r2SCAN run on Sr2AuO2Br (R-3m), on the lattice of Sr2AgO2Br finished: static dielectric constant = 7.9